{"formula": "gold aluminum germanide Au6AlGe", "sg": "I4/mmm, #139", "xc": "r²SCAN", "nearest neighbours (Au–Al) [Å]": 2.69, "nearest neighbours (Au–Au) [Å]": 2.74, "nearest neighbours (Au–Ge) [Å]": 2.86}